Calculated properties

Task: estimate the DFT-r2SCAN result for ZrTiSe [P4/nmm].
Answer: formation energy from the elements -0.97 eV per atom

Task: estimate the DFT-r2SCAN result for SnP₂ [Pa3̄].
Answer: imaginary dielectric function ε2 (interband only) at 0.5 eV 13, imaginary dielectric function ε2 (interband only) at 0.75 eV 15, imaginary dielectric function ε2 (interband only) at 1 eV 15, imaginary dielectric function ε2 (interband only) at 1.25 eV 12, imaginary dielectric function ε2 (interband only) at 1.5 eV 10 and imaginary dielectric function ε2 (interband only) at 2 eV 19

Q: What does DFT-r2SCAN give for LiSr2CuP2 [P-6m2]?
A: The NN Cu–P separation is 2.44 angstrom, the NN Li–P separation is 2.44 angstrom and the NN Sr–P separation is 3.20 angstrom.

Task: estimate the r2SCAN+rVV10 result for AsP₃ [Pm].
Answer: single-crystal elastic constant C44 102 GPa, single-crystal elastic constant C55 22.0 GPa, single-crystal elastic constant C66 28.5 GPa, single-crystal elastic constant C15 28.7 GPa, single-crystal elastic constant C25 16.3 GPa and single-crystal elastic constant C35 12.6 GPa

Q: What does r2SCAN+U give for Ce₅Ta₂O₁₂ [C2/m]?
A: The atomic volume is 15.2 Å³/atom.

Q: What does r2SCAN+rVV10 give for BaZn [P6₃/mmc]?
A: The single-crystal elastic constant C11 is 31.8 GPa, the single-crystal elastic constant C12 is 16.9 GPa, the single-crystal elastic constant C13 is 8.2 GPa, the single-crystal elastic constant C33 is 12.1 GPa and the single-crystal elastic constant C44 is 3.4 GPa.

Q: What does DFT-r2SCAN give for VMoCr₂ [P4/mmm]?
A: The bare intraband plasma frequency ħω_p is 6.03 eV, the smallest principal Drude plasma energy ħω_p is 5.96 eV, the first (lowest) plasmon energy is 10.80 eV, the solar energy absorption of an opaque layer is 40 %, the visible light transmittance of a 10 nm film is 11 % and the spectral width of the hyperbolic regime is 0.00 eV.

Q: What does r2SCAN+rVV10 give for SbAsTe₃ [Pnma]?
A: The shear modulus of elasticity is 9.6 GPa, the elastic modulus is 25.6 GPa, the Poisson ratio is 0.34, the mass per unit volume is 5.98 g/cm³, the bulk modulus B is 23.7 GPa and the universal anisotropy index (5G_V/GR + KV/KR − 6) is 3.8.

Q: What does r2SCAN+rVV10 give for C₈H₁₃NO₃S [P2₁]?
A: The atomic volume is 8.2 Å³/atom.

Task: estimate the DFT-r2SCAN result for Fe5Ge [Cmmm].
Answer: principal EFG component Vzz at the Ge site 2.81 ×10²¹ V/m², asymmetry parameter of the electric field gradient at Ge 0.47, modulus of the germanium nuclear quadrupole coupling e²Qq/h 13.3 MHz and frequency of the uppermost Ge NQR line 2.18 MHz

Task: estimate the DFT-r2SCAN result for weberite-type Na₂MgScF₇.
Answer: average Bader charge of Na 0.92 e, average Bader charge of Mg 1.79 e, average Bader charge of Sc 2.25 e and average Bader charge of F -0.84 e

Q: What does DFT-r2SCAN give for Ca₃Ag₂Ge₄ [C2/m]?
A: The reflectance trough wavelength is 520 nm and the reflectance at the dip is 41 %.